Within LAK on r2SCAN geometries, an O atom (bonded to 1 In, 1 Ga and 1 Zn; 2.68 Å from the defect) at an O vacancy (charge +2; the missing O was bonded to 1 In and 2 Ga; nearest metals In at 2.0 Å, Ga at 2.7 Å, Ga at 3.0 Å, Ga at 3.2 Å and Ga at 3.7 Å) in InGaZnO4 in a low-density amorphous state at 4.75 g/cm³ (remark: such values missed their lab check; a learned potential made the glass; includes a lasting rearrangement of the glass) is found to have a quadrupole coupling C_Q of ¹⁷O of 3.42 MHz.